| crystal | space group | case | functional | remark | result |
|---|---|---|---|---|---|
| the gas-phase dissociative electron attachment e⁻ + H2CS → CH2⁻ + S | - | - | CCSD(T)//ωB97X-D3(BJ) | not checked against measurements | minimum energy thermochemically required for the reaction at 0 K 4.91 eV |
| reaction [CoCl2]2(g) → 2 CoCl2(s) | - | - | RPBE//rev-vdW-DF2 | this method missed its lab check, putting depositions too far uphill | ΔE_elec of reaction -0.48 eV; free energy change of the reaction at 200 °C, 1 bar of each gas 0.75 eV; free energy change of the reaction at 300 °C, 1 bar of each gas 1.00 eV; free energy change of the reaction at 400 °C, 1 bar of each gas 1.24 eV |
| an O vacancy in amorphous In-Ga-Zn oxide (In:Ga:Zn = 3:2:1) | - | 174-atom sample no. 6 | DD-PBE0 + transition-state theory with r2SCAN prefactors | a learned potential made the glass; not checked against measurements | log10 of the effective defect diffusivity in cm²/s at 100 °C, Fermi level at the conduction band minimum, including trapping at charge 0 -20.4; log10 of the effective defect diffusivity in cm²/s at 200 °C, Fermi level at the conduction band minimum, including trapping at charge 0 -16.0; log10 of the effective defect diffusivity in cm²/s at 300 °C, Fermi level at the conduction band minimum, including trapping at charge 0 -13.1; log10 of the effective defect diffusivity in cm²/s at 400 °C, Fermi level at the conduction band minimum, including trapping at charge 0 -11.0 |
| single gas-phase pair of neutral Nb and Hg atoms | - | lowest electronic state found, classical scattering by the repulsive part of the potential, by centre-of-mass energy | scalar-relativistic PBE0 | not checked against measurements | MTCS at 100 eV 5.42 Å²; MTCS at 300 eV 3.50 Å²; MTCS at 1000 eV 2.03 Å²; MTCS at 3000 eV 1.13 Å² |
| 4H-CSi | - | I dopant on a C site (I_C), 4H polytype, hexagonal (h) C site, charge +3, no free-carrier scattering, 1e20 defects/cm³, averaged over directions | r2SCAN + T-matrix and Boltzmann transport | this method missed its lab check on dopants that give free carriers; the defect's scattering is probably a little low | lattice thermal conductivity at 300 K with defect scattering from force-constant changes only 265 W m-1 K-1 |
| clean (0001) facet of Co | - | bis(ethylcyclopentadienyl)ruthenium adsorbed on a full inhibitor layer of butanethiol (bound by BuSH → C4H9S* + ½ H2; 6.1 per nm²), 1.47 nm² cell | transition-state theory on optB88-vdW//r2SCAN+rVV10 | not checked against measurements; with estimated vibrations | log10 of the molecular desorption rate constant in s⁻¹ at 150 °C 11.5; log10 of the molecular desorption rate constant in s⁻¹ at 250 °C 12.8 |
| single gas-phase pair of neutral O and Os atoms | - | lowest electronic state found, relative to the separate atoms | scalar-relativistic r2SCAN | not checked against measurements; lacks spin-orbit coupling, which matters here | interaction energy at a separation of 0.8 Å 145.6 eV; interaction energy at a separation of 0.9 Å 80.06 eV; interaction energy at a separation of 1 Å 42.83 eV; interaction energy at a separation of 1.1 Å 21.03 eV; interaction energy at a separation of 1.2 Å 8.207 eV; interaction energy at a separation of 1.3 Å 0.883 eV |
| isolated slab with 6 metal-atom layers built from bulk Fm-3m HfO2 in the (100) orientation | - | bare, held to its symmetry | one-shot HSE06 on r2SCAN+rVV10 orbitals and geometries | this method missed its lab check; keeps its phase only while its symmetry is held; the k-mesh can miss a band edge | ionization energy (IE) from the bulk VBM to the mean vacuum level of the two faces 8.82 eV |
| SiO2 (amorphous, surface OH: 4.1 nm⁻²) | - | band of the O-H stretch of hydrogen-bonded OH bonded to Si (the lower in wavenumber of 2 such; one mode per cell) at the reacting site before the step O-H* + SiMe3(NMe2) → O-SiMe2(NMe2)* + CH4, 1.5 nm² cell | PBEsol | such values missed their lab check in r2SCAN+rVV10; one small patch, and a learned potential made the glass | band position (harmonic approximation) 3166 cm-1 |
| gas-phase dissociative electron attachment e⁻ + Al(NEtMe)3 → Al(NEtMe)2 + NEtMe⁻ | - | - | r2SCAN-D4//ωB97X-D3(BJ) | not checked against measurements | minimum energy thermochemically required for the reaction at 0 K 3.08 eV |
| Si | - | substitutional Sb atom complexed with interstitial H (Sb_Si–H_i), net spin 0 μB at charge +2 and 1 μB at charge +1 | DD-r2SCAN | one charge is never the lowest (negative U); the pair isn't bound at some charges | (+2/+1) thermodynamic transition level above the valence band edge 0.57 eV; (+2/+1) thermodynamic transition level below the conduction band edge 0.57 eV |
| adsorbed Al cluster of size n = 2 on an isolated MoS2 monolayer with a 1/16 fraction of S vacancies in its top S plane | - | lowest form found, unreacted with the surface | PBEsol | the same calculation in r2SCAN+rVV10 missed its lab check; each separated part has a vacancy of its own; the flat form isn't level | Eb = [n E_adatom/slab − E_cluster/slab − (n − 1) E_slab]/n 0.30 eV; energy to remove one atom from the cluster as an isolated adatom 0.60 eV |
| Mo(CH3NCH2)(N(CH3)2) adsorbed on Si-terminated tetragonal MoSi2(112) | - | - | rev-vdW-DF2 | - | shortest Mo-Si distance (adsorbate Mo, surface Si) 2.49 Å; shortest bond from adsorbate Mo to surface Mo 3.14 Å; shortest N-Si distance (adsorbate N, surface Si) 1.83 Å; internal Mo-C bond length of the adsorbate 2.21 Å; maximum Mo–N bond distance in the adsorbate 2.34 Å; maximum C–N bond distance in the adsorbate 1.48 Å |
| gas-phase dissociative ionization e⁻ + BCpCl2 → BCl2⁺ + Cp + 2 e⁻ | - | - | r2SCAN-D4//ωB97X-D3(BJ) | not checked against measurements | minimum energy thermochemically required for the reaction at 0 K 10.79 eV |
| gaseous ZrCp(NMe2)2⁻ | - | singlet, anion of: (cyclopentadienyl)bis(dimethylamido)zirconium | ωB97X-D3(BJ) | a ground state's spin is unsure; more diffuse functions might bind the anion more; the ion is at best metastable | min. Zr-C distance (centre to ligand) 2.365 Å; longest center-to-ligand Zr–C distance 2.598 Å; min. Zr-N distance (centre to ligand) 2.103 Å; longest center-to-ligand Zr–N distance 2.117 Å; minimum Cp–Zr–N angle 113 °; largest Cp(centroid)–Zr–N angle 131 ° |
| e + CHFI → H + CFI+ + 2e (dissociative ionization, gas phase) | - | - | PBE0-D3(BJ)//ωB97X-D3(BJ) | not checked against measurements | minimum energy thermochemically required for the reaction at 0 K 12.62 eV |
| Ta,N-codoped polar orthorhombic ZrO2 (Pca2₁) with Ta on 3.12% of cation sites and N on 1.56% of anion sites | - | stress-free, one quasi-random Zr31TaO63N cell, uniform polarization reversal through the tetragonal structure | r2SCAN+rVV10 | - | anion switching displacement relative to the cations (mean) 0.573 Å; mean effective charge of an anion over its switching displacement -1.97 e |
| NiSi | Pnma | free-standing 0.77 nm thick (100) film, 12 atomic layers, both faces Si-terminated and cut 0.87 Å above the next Ni layer | RPBE on rescaled r2SCAN geometries | not checked against measurements | energy per atom relative to the bulk crystal at 0 K 0.372 eV per atom; surface excess energy based on nominal area at 0 K 1.87 J/m² |
| cubic AlRu | No. 221 | in uniaxial strain normal to (111), lateral lattice held | r2SCAN | run without spin, though a magnetic state lies lower at the highest stress; past the first instability in r2SCAN | volume change at 36% tensile strain 36.0 %; volume change at 39% tensile strain 39.0 %; volume change at 42% tensile strain 42.0 % |
| the reaction Ru(PhEt)(chd)* → Ru(cyclo[C(CHCH3)CHCHCHCHCH])(chd)* + H* on Ru(0001) precovered with 7.5 NH per nm² | - | 1.59 nm² cell, PhEt: ethylbenzene, chd: 1,3-cyclohexadiene | r2SCAN+rVV10//rev-vdW-DF2 | the same calculation in rev-vdW-DF2 missed its lab check on clean surfaces' barriers; it binds differently on the clean surface | ETS(covered) − ETS(clean), both relative to the gas phase 1.14 eV |
| Ir(O2CH)3 → Ir(O2CH)2 + O2CH (gas phase) | - | - | ωB97M-V//ωB97X-D3(BJ) | not checked against measurements | bond strength (BDE, 0 K) 3.42 eV |
| B-Ta2O5 | C2/c | P on Ta's site | r2SCAN with HSE06 band edges | the host's gap is unsure; the carriers probably lie mostly on the host's atoms | (0/-2) thermodynamic transition level above the valence band edge 4.18 eV; (0/-2) thermodynamic transition level below the conduction band edge 0.56 eV |
| O_Se point defect in suspended monolayer 1T-ZrSe2 | - | - | HSE06 | not checked against measurements | neutral defect formation energy referenced to O2 gas and solid Se -2.51 eV |
| antipolar orthorhombic (Pbca) HfO2 with Si on 6.25% of the cation sites, with the dopants filling adjacent cation planes in turn, normal to the polar phase's c axis | - | stress-free, Hf30Si2O64 cell | r2SCAN | not checked against measurements | smallest pseudocubic lattice constant 5.003 Å; second-longest pseudocubic lattice parameter 5.060 Å; maximum pseudocubic lattice parameter 5.246 Å |
| EtCOOH adsorbed on β-Si3N4(0001) with 6.0 NH2 and 6.0 NH per nm² | - | coverage 0.67 per nm², intact | RPBE-D3//r2SCAN+rVV10 | not checked against measurements | adsorption energy E_ads (negative = exothermic) -0.75 eV |
| Ca-doped tetragonal (P42/nmc) HfO2 with Ca on 6.25% of cation sites and compensating vacancies on 3.12% of O sites | - | clamped to the polar phase's (111) plane at 0% biaxial strain, in its own lowest orientation, one quasi-random Hf30Ca2O62 cell | r2SCAN+rVV10 | the tetragonal cell is distorted, and is tetragonal only on average | average Born effective charge of Ca 2.53 e; average Born effective charge of Hf 5.17 e; average Born effective charge of O -2.59 e |
| gas-phase reaction [Cu(OH)]2 → 2 Cu(OH) | - | - | PBE0-D3(BJ) | not checked against measurements | Δ_dissH(298 K) 195.8 kJ mol⁻¹; ΔrS(298 K, 1 bar) 143 J/(mol K) |
| short-circuited Mo(110)/Hf0.5Zr0.5O2(001)/Mo(110) capacitor with a polar Pca2_1 film | - | 8 cation planes thick, ordered alloy, bcc Mo strained to fit the film, abrupt single-domain model, polarization counted from cubic fluorite, with 1 O added for each outermost cation at its top interface, polarized toward the top interface | RPBE on r2SCAN+rVV10 geometries | not checked against measurements | normal component of the electric field within the film (negative if directed against the polarisation) 0.0 MV/cm |
| N substituting for Zr in an isolated β-ZrNCl monolayer | - | - | r2SCAN+rVV10 + spin-orbit coupling | such values missed their lab check | (+2/+1) thermodynamic transition level above the valence band edge -0.74 eV; (+2/+1) thermodynamic transition level below the conduction band edge 2.93 eV; (+2/+1) transition level referenced to vacuum -7.69 eV; (-1/-2) thermodynamic transition level above the valence band edge 2.48 eV; (-1/-2) thermodynamic transition level below the conduction band edge -0.29 eV; (-1/-2) transition level referenced to vacuum -4.47 eV |
| Al(110) + 1.1 F/nm² (adsorbed on the bare surface) | - | reaction 1/2 F2(g) → F(surface), 0.90 nm² cell | rev-vdW-DF2//r2SCAN+rVV10 | r2SCAN+rVV10 missed its lab check | coverage-averaged reaction energy, 0 → this coverage -4.34 eV |
| reaction Ti(CH3)2(Cp)* → Ti(CH3)2* + (Cp)* on Al-terminated Al3Ti(110) | - | - | r2SCAN+rVV10//rev-vdW-DF2 | the same calculation in rev-vdW-DF2 missed its lab check; may include the slab's own magnetism; only an estimate, as no saddle converged | Ea from the adsorbed reactant 1.39 eV |
| orthorhombic ScSi | No. 63 | Sc lattice sites left vacant at random, 6.2 per 100 lattice sites, or 12% of the Sc sites, atoms at rest, averaged over directions | PBEsol + Kubo-Greenwood | not checked against measurements | electrical resistivity in the T → 0 limit 140 μΩ·cm; residual electrical resistivity normalized by defect concentration 22 μΩ cm per % of sites |